Calculations on HfCuSiAs (P4/nmm, tetragonal) with r2SCAN+SOC yield a DOS within ~0.2 eV of EF of 0.160 states/eV per atom.
With DFT-PBEsol, we obtain for the (11-20) surface of TiTa2Mo6 intermetallic (P-31m, trigonal) (d_slab = 7.7 Å) a DOS within ~0.2 eV of EF of 0.909 states/eV per atom.